First-principles data

formula	symmetry	case	functional	remark	highest-frequency Γ mode without LO–TO splitting [cm-1]
Sn2Si2CGe3	No. 38	uniaxial strain ε = -4.5% along [001]	DFT-PBEsol	without LO-TO splitting	524
Ti-Nb-Al compound TiNbAl2	No. 123	-	PET-OMat-S (machine-learned potential)	without LO-TO splitting	309
ordered MoS0.5SeTe0.5	No. 160	-	MACE-MPA-0+D3(BJ) (machine-learned potential)	without LO-TO splitting	405
ordered Al0.5Ga0.5SbO4	No. 3	-0.5% equibiaxial strain in (001)	DFT-PBEsol	without LO-TO splitting	768
calcium aluminum tantalum oxide (Ca2AlTaO6)	No. 225	-	DFT-PBEsol	without LO-TO splitting	910
AgSc2AsSe2	No. 119	-	DFT-r2SCAN	without LO-TO splitting	278
SnGe4Si	No. 44	-	GFN1-xTB (tight binding)	without LO-TO splitting	338
Pt-Zn-In compound PtZnIn2	No. 194	-	DFT-PBEsol	without LO-TO splitting	176
gallium bismuth oxide (GaBiO4)	No. 65	+4.5% shear, axes [100] and [001]	DFT (LDA)	without LO-TO splitting	684
FeB-type TiSi	Pnma	+1.6% biaxial strain in the (100) plane, other dimensions held	PET-MAD-S 1.6 (machine-learned potential)	without LO-TO splitting	422
BaCu2SiSe2Te2	No. 5	-	DFT-r2SCAN	without LO-TO splitting	399
W-Nb-Mo compound W2NbMo5	No. 12	-	DFT-PBEsol	without LO-TO splitting	282
Ca-La-Ga compound CaLa2Ga3	No. 123	-	MACE-MPA-0 (machine-learned potential)	without LO-TO splitting	177
V-Rh compound VRh	No. 10	+2% equibiaxial strain in (001)	DFT-PBEsol	without LO-TO splitting	294
Mg2CdZnSe4	P-42m	on the lattice of Mg2CdZnS4	PBEsol+U	without LO-TO splitting	366
ordered SrTe0.6S0.2Se0.2	No. 8	-	SevenNet-0 (machine-learned potential)	without LO-TO splitting	179